1. diamond cubic Si (space group Fd-3m, No. 227), substitutional tantalum impurity: r2SCAN nearest-neighbour Ta–Si distance, charge state +1 2.45 Å, displacement of Ta from the lattice site in charge state +1 0.83 Å, nearest-neighbour Ta–Si distance, charge state 0 2.47 Å, displacement of Ta from the lattice site in charge state 0 0.17 Å